formula	space group	method	energy of mixing from ZnRh2O4 and CdRh2O4 in the Fd-3m structure [meV/atom]
ZnCdRh4O8	F-43m	DFT-r2SCAN	14.4